DFT results

Task: estimate the HSE03 result for MgTiPd [P4/nmm] (remark: doubtful).
Answer: density of states within about 0.4 eV of the Fermi level 0.409 states/eV per atom

Task: estimate the SOGGA result for Sb substituting for Te (site 1 of 3) in In4SSe2Te3 [Cm] (1 in 9).
Answer: density of states within about 0.4 eV of the Fermi level 0.320 states/eV per atom

Q: What does HSE06 give for neutral antisite Au on the Zn sublattice (AuZn) in Sr-Au-Zn-Ga compound SrAuZn₂Ga [I4mm, #107] (cell size N_atoms = 25)?
A: The density of states within about 0.4 eV of the Fermi level is 0.392 states/eV per atom.

Task: estimate the r2SCAN+SOC result for a neutral Hf vacancy defect (VHf) (site 1 of 2) in hafnium gold zinc carbide (Hf₄AuZnC₂) [P6̄m2, #187] (cell size N_atoms = 32).
Answer: density of states within about 0.4 eV of the Fermi level 0.547 states/eV per atom